Crystal, Method, Remark, Result
"amorphous zirconium lanthanum oxynitride (La/(Zr+La) = 0.47, N/(N+O) = 0.3)", r²SCAN with HSE06's shift, a learned potential made the glass, theoretical Tauc gap 3.332 eV; refractive index at 633 nm 2.332
Co₀.₇₅B₀.₁₄Fe₀.₁₁ glass, r²SCAN, a learned potential made the glass, density 8.39 g/cm³
amorphous Si69Al20Zr11 oxynitride with 31% N, r²SCAN+rVV10, a learned potential made the glass, harmonic heat capacity (500 K) 0.876 J/(g K); harmonic heat capacity (600 K) 0.931 J/(g K)
amorphous Si43Y26Al24B7 oxide, r²SCAN+rVV10, a learned potential made the glass, Cahill-Pohl minimum thermal conductivity at 300 K 1.1 W/(m K); Cahill-Pohl minimum thermal conductivity at high temperature 1.3 W/(m K); longitudinal speed of sound 5.88 km/s; transverse speed of sound 3.25 km/s